Relaxed structures from a DFT study of N on O's site next to Sr on Zr's site in ZrO2 (P21/c); at a 3-fold site of O

They can include metastable forms, forms that only their symmetry keeps from distorting, and reference structures, such as a clean host or a free molecule. Many lattices were held, and may come from another functional. Learned potentials proposed many of the starting structures, and made any amorphous part.

A supercell with the defect (1 N, 47 O, 1 Sr and 23 Zr atoms, charge +3), relaxed in r2SCAN:
72
Lattice="-6.0151 5.2249 5.2704 -6.0151 -5.2249 5.2704 3.43 0 10.5114" pbc="T T T"
O -3.446 1.049 3.365
Zr -1.872 -0.163 3.739
Zr -4.705 -2.818 4.188
Zr -4.665 2.419 4.25
O -3.11 -1.615 4.551
O -1.121 1.342 5.143
O -5.851 -1.294 5.412
O -0.825 -1.118 5.366
O -5.757 3.962 5.411
O -3.897 -3.567 6.088
O -3.915 1.645 6.114
Zr -2.215 -2.378 6.311
Zr -2.247 2.809 6.398
Zr -5.186 0.146 6.743
Zr 0.049 0.238 6.685
O -3.405 -0.892 7.208
O -3.589 4.038 7.524
O -6.594 1.339 7.746
O -6.636 -3.78 7.795
O -1.522 1.299 7.785
O -6.442 4.115 7.854
O -0.943 -1.411 7.954
O -6.204 -1.259 8.076
O 0.847 0.822 8.607
O -9.437 1.023 8.652
O -4.422 -4.491 8.861
Zr -2.381 -0.369 8.959
O -4.289 0.841 9.008
Zr 2.574 -0.153 9.071
Zr -7.746 -0.127 9.071
Sr -5.222 3.035 9.342
Zr -5.564 -2.795 9.443
O -3.756 -1.737 9.726
O -9.086 -1.536 9.934
N -4.723 0.529 10.157
O -1.951 1.258 10.386
O -1.418 -1.301 10.616
O -7.094 1.26 10.571
O -6.692 -1.339 10.657
O -4.423 1.373 11.057
O 0.382 1.673 11.249
O -4.769 -3.485 11.336
Zr -3.056 -2.399 11.642
Zr -2.808 2.81 11.765
O -4.317 4.088 11.772
Zr -6.077 0.077 12.085
Zr -11.157 0.213 12.107
Zr -0.81 0.183 12.052
O 0.716 -1.032 12.402
O -4.303 -0.945 12.374
O -2.396 -3.91 13.059
O -7.6 1.32 13.116
O -2.374 1.32 13.072
O -7.089 -1.325 13.253
O -1.972 -1.34 13.286
O -1.944 3.91 13.289
O -5.148 0.995 13.767
Zr -3.522 -0.22 14.246
Zr -8.551 -0.021 14.255
Zr -6.36 -2.885 14.65
Zr -6.295 2.382 14.703
O -4.774 -1.651 15.026
O -4.628 3.525 14.958
O -2.802 1.26 15.643
O -2.848 -3.957 15.693
O -7.911 1.304 15.741
O -7.648 -1.289 15.809
O -5.523 1.602 16.5
Zr -3.984 -2.373 16.938
Zr -3.899 2.826 16.917
Zr -6.788 0.273 17.357
O -5.198 -0.967 17.744

A supercell with the defect (1 N, 47 O, 1 Sr and 23 Zr atoms, charge +3), relaxed in HSE06:
72
Lattice="-6.0151 5.2249 5.2704 -6.0151 -5.2249 5.2704 3.43 0 10.5114" pbc="T T T"
O -3.454 1.037 3.368
Zr -1.876 -0.161 3.735
Zr -4.7 -2.818 4.188
Zr -4.666 2.417 4.249
O -3.102 -1.623 4.548
O -1.112 1.341 5.141
O -5.858 -1.293 5.411
O -0.83 -1.116 5.369
O -5.76 3.963 5.409
O -3.902 -3.561 6.078
O -3.92 1.648 6.11
Zr -2.219 -2.381 6.305
Zr -2.251 2.803 6.391
Zr -5.192 0.143 6.734
Zr 0.051 0.237 6.687
O -3.409 -0.885 7.212
O -3.582 4.05 7.517
O -6.585 1.34 7.733
O -6.627 -3.769 7.79
O -1.514 1.296 7.785
O -6.444 4.125 7.849
O -0.954 -1.417 7.957
O -6.211 -1.253 8.075
O 0.85 0.819 8.604
O -9.437 1.018 8.65
O -4.412 -4.476 8.841
Zr -2.382 -0.379 8.958
Zr -7.748 -0.131 9.071
Zr 2.576 -0.15 9.073
O -4.289 0.835 9.067
Sr -5.236 3.038 9.331
Zr -5.558 -2.791 9.445
O -3.751 -1.745 9.729
O -9.077 -1.555 9.926
N -4.719 0.555 10.204
O -1.944 1.256 10.389
O -1.424 -1.3 10.617
O -7.107 1.245 10.579
O -6.694 -1.34 10.656
O -4.443 1.399 11.081
O 0.38 1.675 11.249
O -4.768 -3.492 11.327
Zr -3.06 -2.4 11.634
Zr -2.802 2.826 11.769
O -4.315 4.086 11.779
Zr -6.085 0.06 12.095
Zr -11.157 0.22 12.108
Zr -0.813 0.183 12.056
O 0.722 -1.017 12.401
O -4.304 -0.947 12.377
O -2.387 -3.909 13.059
O -7.593 1.315 13.117
O -2.372 1.326 13.066
O -7.096 -1.33 13.251
O -1.978 -1.341 13.284
O -1.948 3.914 13.29
O -5.161 0.975 13.783
Zr -3.527 -0.225 14.24
Zr -8.551 -0.015 14.248
Zr -6.359 -2.892 14.656
Zr -6.289 2.381 14.706
O -4.773 -1.659 15.027
O -4.624 3.526 14.961
O -2.797 1.256 15.636
O -2.839 -3.957 15.687
O -7.899 1.302 15.74
O -7.662 -1.288 15.801
O -5.527 1.621 16.506
Zr -3.99 -2.371 16.934
Zr -3.9 2.833 16.913
Zr -6.779 0.284 17.362
O -5.195 -0.96 17.739

A supercell with the defect (1 N, 47 O, 1 Sr and 23 Zr atoms, charge +3), relaxed in PBEsol:
72
Lattice="-6.0151 5.2249 5.2704 -6.0151 -5.2249 5.2704 3.43 0 10.5114" pbc="T T T"
O -3.452 1.039 3.37
Zr -1.871 -0.166 3.738
Zr -4.705 -2.826 4.188
Zr -4.673 2.409 4.25
O -3.103 -1.624 4.543
O -1.118 1.339 5.145
O -5.851 -1.292 5.408
O -0.826 -1.118 5.367
O -5.756 3.964 5.41
O -3.897 -3.562 6.081
O -3.92 1.646 6.114
Zr -2.218 -2.37 6.311
Zr -2.25 2.811 6.396
Zr -5.196 0.149 6.743
Zr 0.049 0.241 6.688
O -3.411 -0.89 7.209
O -3.59 4.044 7.52
O -6.597 1.34 7.74
O -6.637 -3.779 7.797
O -1.521 1.297 7.784
O -6.438 4.117 7.855
O -0.95 -1.413 7.956
O -6.211 -1.263 8.071
O 0.849 0.815 8.61
O -9.442 1.011 8.657
O -4.405 -4.467 8.842
Zr -2.384 -0.37 8.962
O -4.302 0.827 9.03
Zr 2.584 -0.158 9.073
Zr -7.749 -0.138 9.07
Sr -5.241 3.017 9.343
Zr -5.567 -2.8 9.444
O -3.762 -1.73 9.733
O -9.083 -1.553 9.923
N -4.723 0.528 10.195
O -1.947 1.258 10.388
O -1.42 -1.299 10.617
O -7.094 1.254 10.566
O -6.696 -1.342 10.652
O -4.411 1.388 11.087
O -4.764 -3.49 11.331
O 0.379 1.682 11.254
Zr -3.05 -2.392 11.64
Zr -2.797 2.824 11.761
O -4.315 4.09 11.77
Zr -6.075 0.074 12.079
Zr -11.157 0.223 12.111
Zr -0.813 0.191 12.055
O 0.724 -1.017 12.397
O -4.303 -0.95 12.377
O -2.395 -3.909 13.06
O -7.592 1.321 13.107
O -2.375 1.325 13.074
O -7.092 -1.331 13.246
O -1.969 -1.342 13.282
O -1.939 3.912 13.291
O -5.161 0.968 13.791
Zr -3.52 -0.23 14.244
Zr -8.541 -0.022 14.243
Zr -6.359 -2.894 14.65
Zr -6.296 2.377 14.703
O -4.765 -1.668 15.021
O -4.624 3.52 14.954
O -2.808 1.256 15.644
O -2.845 -3.958 15.695
O -7.909 1.306 15.737
O -7.638 -1.28 15.804
O -5.533 1.628 16.515
Zr -3.984 -2.366 16.935
Zr -3.897 2.837 16.913
Zr -6.79 0.284 17.355
O -5.195 -0.955 17.733

A supercell with the defect (1 N, 47 O, 1 Sr and 23 Zr atoms, charge +3), relaxed in RPBE:
72
Lattice="-6.0151 5.2249 5.2704 -6.0151 -5.2249 5.2704 3.43 0 10.5114" pbc="T T T"
O -3.428 1.07 3.354
Zr -1.876 -0.171 3.739
Zr -4.709 -2.823 4.187
Zr -4.663 2.417 4.246
O -3.126 -1.602 4.557
O -1.13 1.341 5.141
O -5.85 -1.295 5.413
O -0.824 -1.124 5.363
O -5.756 3.959 5.416
O -3.893 -3.579 6.093
O -3.907 1.636 6.106
Zr -2.22 -2.373 6.313
Zr -2.249 2.816 6.399
Zr -5.188 0.151 6.741
Zr 0.044 0.243 6.681
O -3.409 -0.899 7.208
O -3.595 4.024 7.534
O -6.6 1.336 7.747
O -6.634 -3.784 7.795
O -1.529 1.3 7.782
O -6.444 4.105 7.86
O -0.931 -1.411 7.95
O -6.2 -1.261 8.075
O 0.847 0.823 8.607
O -9.426 1.039 8.646
O -4.428 -4.508 8.88
Zr -2.374 -0.369 8.957
O -4.273 0.873 8.973
Zr 2.572 -0.156 9.074
Zr -7.743 -0.126 9.075
Zr -5.566 -2.801 9.441
Sr -5.199 3.059 9.355
O -3.752 -1.741 9.717
O -9.099 -1.513 9.946
N -4.722 0.522 10.123
O -1.949 1.264 10.386
O -1.41 -1.3 10.617
O -7.1 1.264 10.569
O -6.687 -1.341 10.654
O -4.419 1.356 11.056
O 0.402 1.655 11.24
O -4.77 -3.482 11.344
Zr -3.054 -2.393 11.647
Zr -2.81 2.813 11.765
O -4.317 4.091 11.758
Zr -0.807 0.19 12.049
Zr -6.082 0.086 12.082
Zr -11.154 0.208 12.106
O 0.704 -1.052 12.406
O -4.315 -0.958 12.379
O -2.403 -3.911 13.059
O -7.609 1.323 13.118
O -2.374 1.319 13.072
O -7.087 -1.324 13.255
O -1.97 -1.339 13.288
O -1.943 3.912 13.293
O -5.136 1.014 13.748
Zr -3.526 -0.223 14.247
Zr -8.55 -0.027 14.262
Zr -6.357 -2.888 14.649
Zr -6.297 2.375 14.702
O -4.788 -1.633 15.035
O -4.633 3.527 14.954
O -2.806 1.261 15.64
O -2.852 -3.957 15.693
O -7.917 1.305 15.746
O -7.64 -1.287 15.813
O -5.51 1.576 16.487
Zr -3.981 -2.368 16.944
Zr -3.901 2.822 16.919
Zr -6.79 0.271 17.357
O -5.213 -0.987 17.758
